Calculated properties

CH3NC(CH3)NCH2* + O* → CH3NC(CH3)NCH* + OH* on Ir(111) by RPBE//rev-vdW-DF2 (remark: not checked against measurements) -> energy change of the surface reaction, each species adsorbed on its own 0.36 eV
cyclo[C(C(C)(CH2))CH(O)CHC(C)CHCH](ads) + O(ads) → cyclo[C(C(C)(CH2))CH(O)CC(C)CHCH](ads) + OH(ads) on Ru(0001) by r2SCAN+rVV10//rev-vdW-DF2 (remark: not checked against measurements) -> energy change of the surface reaction, each species adsorbed on its own 1.68 eV